First-principles data

Within transition-state theory on r2SCAN on r2SCAN+rVV10 geometries, one He atom in amorphous Y2Si2O7 (remark: not checked against measurements; a learned potential made the glass; uncertain by an order of magnitude or more; a real film may be far more permeable) is found to have a log10 of the permeability in mol/(m s Pa) (dilute gas, 25 °C, median over 5 cells) of -35.7, a log10 of the permeability in mol/(m s Pa) (dilute gas, 200 °C, median over 5 cells) of -27.5, a log10 of the permeability in mol/(m s Pa) (dilute gas, 400 °C, median over 5 cells) of -23.4 and a log10 of the permeability in mol/(m s Pa) (dilute gas, 900 °C, median over 5 cells) of -19.2.

Within transition-state theory on r2SCAN+rVV10, one HF molecule in Si30B8O72 model of borosilicate glass with four B for every 15 Si (at one cell's bottleneck, in a ring of 8 Si and 8 O atoms, centred 2.22 Å from the nearest atom of the undisturbed glass, closest contact H to O 1.70 Å) (remark: not checked against measurements; the glass is a bond-switching model; uncertain by an order of magnitude or more; a real film may be far more permeable) is found to have a log10 of the permeability in mol/(m s Pa) (that cell's, dilute gas, 200 °C) of -14.8, a log10 of the permeability in mol/(m s Pa) (that cell's, dilute gas, 400 °C) of -14.7 and a log10 of the permeability in mol/(m s Pa) (that cell's, dilute gas, 900 °C) of -14.5.

One CO molecule in GeSe2 with an amorphous structure (single-cell bottleneck, center-to-nearest-atom distance 2.44 Å in the pristine glass, closest approach 2.87 Å between O and Se) was studied in transition-state theory on r2SCAN+rVV10 (remark: not checked against measurements; a learned potential made the glass; what the saddle joins is unconfirmed; the top is approximate, as no saddle converged; uncertain by an order of magnitude or more; a real film may be far more permeable), where its log10 of the permeability in mol/(m s Pa) (that cell's, dilute gas, 25 °C) equals -21.8, its log10 of the permeability in mol/(m s Pa) (that cell's, dilute gas, 200 °C) equals -19.3 and its log10 of the permeability in mol/(m s Pa) (that cell's, dilute gas, 400 °C) equals -18.0.

Within transition-state theory on r2SCAN+rVV10, one CO molecule in As2Se3 with an amorphous structure (single-cell bottleneck, center-to-nearest-atom distance 2.24 Å in the pristine glass, closest approach 2.77 Å between C and As) (remark: not checked against measurements; a learned potential made the glass; one of the path's saddles is unconfirmed, so the barrier may be too low; a lower path may be missing; uncertain by an order of magnitude or more; a real film may be far more permeable) is found to have a log10 of the permeability in mol/(m s Pa) (that cell's, dilute gas, 25 °C) of -30.5, a log10 of the permeability in mol/(m s Pa) (that cell's, dilute gas, 200 °C) of -24.7 and a log10 of the permeability in mol/(m s Pa) (that cell's, dilute gas, 400 °C) of -21.7.

Within transition-state theory on r2SCAN+rVV10, one Xe atom in bond-switch-generated a-SiO2 of normal density (remark: not checked against measurements; the glass is a bond-switching model; uncertain by an order of magnitude or more; a real film may be far more permeable) is found to have a log10 of the permeability in mol/(m s Pa) (dilute gas, 25 °C, median over 5 cells) of -56.7, a log10 of the permeability in mol/(m s Pa) (dilute gas, 200 °C, median over 5 cells) of -41.1, a log10 of the permeability in mol/(m s Pa) (dilute gas, 400 °C, median over 5 cells) of -33.2 and a log10 of the permeability in mol/(m s Pa) (dilute gas, 900 °C, median over 5 cells) of -25.1.

Within transition-state theory on r2SCAN+rVV10, one Ar atom in Na2Si2O5 with an amorphous structure (remark: not checked against measurements; a learned potential made the glass; uncertain by an order of magnitude or more; a real film may be far more permeable) is found to have a log10 of the permeability in mol/(m s Pa) (dilute gas, 25 °C, median over 5 cells) of -42.1, a log10 of the permeability in mol/(m s Pa) (dilute gas, 200 °C, median over 5 cells) of -31.7 and a log10 of the permeability in mol/(m s Pa) (dilute gas, 400 °C, median over 5 cells) of -26.4.

One Ar atom in CaMgSi2O6 with an amorphous structure (at one cell's bottleneck, in a ring of 1 Ca, 2 Mg, 3 Si and 6 O atoms, centred 1.53 Å from the nearest atom of the undisturbed glass, closest contact Ar to O 2.50 Å) was studied in transition-state theory on r2SCAN+rVV10 (remark: not checked against measurements; a learned potential made the glass; bonds of the glass change; uncertain by an order of magnitude or more; a real film may be far more permeable), where its log10 of the permeability in mol/(m s Pa) (that cell's, dilute gas, 25 °C) equals -71.9, its log10 of the permeability in mol/(m s Pa) (that cell's, dilute gas, 200 °C) equals -50.6, its log10 of the permeability in mol/(m s Pa) (that cell's, dilute gas, 400 °C) equals -39.8 and its log10 of the permeability in mol/(m s Pa) (that cell's, dilute gas, 900 °C) equals -28.9.

One Xe atom in amorphous hydrogenated silicon with 10 at.% hydrogen content (simulated as H12Si108) was studied in transition-state theory on r2SCAN on r2SCAN+rVV10 geometries (remark: not checked against measurements; a learned potential made the glass; uncertain by an order of magnitude or more; a real film may be far more permeable; in some cells what the saddle joins is unconfirmed, or the barrier is only a lower bound for its path, or another electronic state may be lower, or a lower path may be missing, or one of the path's saddles is unconfirmed, so the barrier may be too low), where its log10 of the permeability in mol/(m s Pa) (dilute gas, 25 °C, median over 5 cells) equals -126.4, its log10 of the permeability in mol/(m s Pa) (dilute gas, 200 °C, median over 5 cells) equals -85.1 and its log10 of the permeability in mol/(m s Pa) (dilute gas, 400 °C, median over 5 cells) equals -64.2.